{"compound": "tetragonal SiO2(100) slab", "space_group": "I41/amd, #141", "system": "film 7.0 angstroms in thickness", "experiment": "SiO2 (amorphous): ionisation energy 9.4 eV", "method": "DFT-PBEsol", "IP [eV]": 7.18}
{"compound": "wolframite-type TaScO4", "system": "neutral missing oxygen atom (next to 2 Sc and 1 Ta), relative to the pure elements, supercell of 24 atoms", "method": "DFT (LDA)", "remark": "doubtful: it includes the strain energy of another functional's geometry", "formation enthalpy [eV]": 7.60}
{"compound": "TiN(001) slab", "system": "film 4.2 angstroms in thickness", "method": "rev-vdW-DF2", "remark": "doubtful: it includes the strain energy of another functional's geometry", "surface formation energy [J m⁻²]": 1.62}
{"compound": "rhombohedral Mg2NCl", "space_group": "R-3m, #166", "method": "PBE0@PBE", "theoretical maximum bandgap in the neighbourhood of the Fermi energy [eV]": 4.373, "theoretical energy gap between occupied and unoccupied states [eV]": 4.373}